{"formula": "HCOOH* → HCO* + OH* on Ir(211) precovered with 12.8 F atoms/nm²", "case": "supercell area of 1.09 nm²", "xc": "rev-vdW-DF2", "remark": "not checked against measurements; the layer rearranges into a higher form than its reference, and a lower one may exist", "energy change of the surface reaction, each species adsorbed on its own [eV]": 0.99}